Simulation summary

* α-quartz O2Si, Cu(i)-Hf(Si) pair, charge 0, spin 1/2, about C1 symmetry, nucleus: Cu with 2 O at 2.14 to 2.17 Å and 1 Hf at 2.61 Å, part of the defect and with the most spin: PBEsol on HSE06 geometries (remark: transition-metal guests' couplings missed their lab check; this charge is never the stable one; much of the isotropic part may be the PAW potential's error; the orbital term is left out, and may be large) isotropic ⁶³Cu hyperfine coupling a 4410 MHz
* Ge, Cu(Ge), at the measured lattice, charge -1, spin 1, about C3v symmetry, nucleus: Cu with 4 Ge at 2.31 to 2.35 Å, part of the defect and with the most spin: hybrid DFT (HSE06) (remark: transition-metal guests' couplings missed their lab check; the ground state is unsure; probably depends on the cell's size; sensitive to the k-mesh; much of the isotropic part may be the PAW potential's error; rough, as it's sensitive to the k-mesh; the orbital term is left out, and may be large) isotropic ⁶³Cu hyperfine coupling a -41.4 MHz
* wurtzite ZnO (space group P63mc), Cu on Zn's site next to Li on Zn's site, charge 0, spin 1, about Cs symmetry, nucleus: Cu with 4 O at 1.85 to 1.92 Å, part of the defect and with the most spin: PBEsol on HSE06 geometries (remark: transition-metal guests' couplings missed their lab check; much of the isotropic part may be the PAW potential's error; the orbital term is left out, and may be large) isotropic ⁶³Cu hyperfine coupling a -131 MHz